{"compound": "AlFrPo2", "space_group": "C2/c, no. 15", "method": "PBEsol", "lowest optical phonon frequency at Γ (imaginary shown as negative) [cm^-1]": 19.97, "average electronic part of the relative permittivity": 6.409, "directionally averaged long-wavelength refractive index": 2.532}